According to hybrid DFT (HSE06), Ag2GeTe3 [Cmc2_1, #36] has a lattice parameter a of 13.38 Å, a cell parameter along the b axis of 7.759 Å, a lattice parameter c of 7.289 Å, a crystal density of 5.893 g cm⁻³, an average nearest-neighbor distance ⟨d_NN⟩ of 2.645 Å and a shortest Te–X distance (X in the first shell) of 2.556 Å.
At the DFT (r2SCAN) level, La4Ir3Ge [Pmm2, #25] (at 4.5 GPa) shows a lattice parameter a of 4.125 Å, a cell parameter along the b axis of 4.294 Å, a lattice parameter c of 10.67 Å, a crystal density of 10.59 g cm⁻³, an average nearest-neighbor distance ⟨d_NN⟩ of 2.810 Å and a shortest Ge–X distance (X in the first shell) of 2.585 Å.
At the DFT-PBEsol level, AlNi2Cu5 [C2/m] shows a lattice parameter a of 8.076 Å, a cell parameter along the b axis of 3.535 Å, a lattice parameter c of 7.059 Å, a crystal density of 8.470 g cm⁻³, an average nearest-neighbor distance ⟨d_NN⟩ of 2.484 Å and an angle between the a and c axes of the conventional cell of 116.0 °.
According to DFT (r2SCAN), ordered Cd0.2Hg0.4Zn0.4Se [R3m, #160] has a lattice parameter a of 4.198 Å, a lattice parameter c of 52.25 Å, a crystal density of 6.492 g cm⁻³ and an average nearest-neighbor distance ⟨d_NN⟩ of 2.551 Å.
According to DFT-PBEsol, FePd2Ni5 [I4/mmm, #139] (at 1.5 GPa) has a lattice parameter a of 3.635 Å, a lattice parameter c of 13.96 Å, a crystal density of 10.12 g cm⁻³, an average nearest-neighbor distance ⟨d_NN⟩ of 2.467 Å, a shortest Fe–X distance (X in the first shell) of 2.432 Å and a d_max from Fe to its first coordination shell of 2.570 Å.
According to r2SCAN+D3(BJ), SnP2O6F2 [P-3, #147] has a lattice parameter a of 5.028 Å, a lattice parameter c of 6.604 Å, a crystal density of 3.613 g cm⁻³ and an average nearest-neighbor distance ⟨d_NN⟩ of 1.563 Å.
According to DFT (r2SCAN), Lu6O3N2 [C2/m, #12] ((100) in-plane biaxial strain of +1.5%) has a lattice parameter a of 5.737 Å, a cell parameter along the b axis of 10.13 Å, a lattice parameter c of 5.852 Å, a crystal density of 11.69 g cm⁻³, an average nearest-neighbor distance ⟨d_NN⟩ of 2.314 Å and a shortest Lu–X distance (X in the first shell) of 2.299 Å.
At the DFT (r2SCAN) level, ordered Ta0.25Nb0.75Ni2Cu [Fmm2, #42] (at 5 GPa) shows a lattice parameter a of 8.540 Å, a cell parameter along the b axis of 10.34 Å, a lattice parameter c of 8.777 Å, a crystal density of 10.14 g cm⁻³, an average nearest-neighbor distance ⟨d_NN⟩ of 2.479 Å and a shortest Ni–X distance (X in the first shell) of 2.462 Å.